Within GGA-PBEsol, a substitutional Nb impurity at the W site (Nb_W) in a sheet of tungsten difluoride dioxide (25% Nb) is found to have a work function of 8.67 eV.
Within GGA-PBEsol, a neutral Co-site vacancy (V_Co) (site 1 of 4) in Ta2NbWCo8 intermetallic [P3m1, trigonal] (36-atom cell, from the pure elements) is found to have a formation energy of 2.33 eV.
Within r²SCAN, SrCa3Cu2Sb2 [P-4m2] is found to have an elastic Debye temperature of 260.1 K.
Ti4Mn2Rh4Au2Al3Ga [Fmm2, orthorhombic] was studied in r²SCAN, where its formation energy equals -0.69 eV per atom.
A (110) slab of PtCu2 intermetallic [I41/amd, tetragonal] (7.8 Å film) was studied in GGA-PBEsol, where its work function equals 4.92 eV.
Within HSE06+D3(BJ), a neutral Se vacancy (site 3 of 5) in ZrTi4Se10 [P-3m1] (45-atom cell) is found to have a density of states within about 0.4 eV of the Fermi level of 0.276 states/eV per atom.
Within r²SCAN+rVV10, a two-dimensional structure of manganese disulfide [P-3m1, trigonal] (1 layer) is found to have a cleavage energy of 0.31 J/m².
Within SevenNet-l3i5 (machine-learned potential), a substitutional Cd impurity at the Al site (Cd_Al) (6-fold site) in mullite-type Bi2Al4O9 (1 in 8) is found to have a substitution energy of 7.00 eV.